DFT results

compound & space group & case & method & result \\
\hline
ordered CuTa$_{0.5}$Nb$_{0.5}$O$_{3}$ & No. 148 & - & PW91 & harmonic average of the effective mass of holes over crystal directions 2.817 m₀ \\
CdHgZn3S5 & R3m & +0.8% biaxial strain in the (0001) plane & PBEsol & harmonic average of the effective mass of holes over crystal directions 0.329 m₀; energy relative to the unstrained structure 0.831 meV per atom; average in-plane normal stress (+ tensile, − compressive) 0.922 GPa \\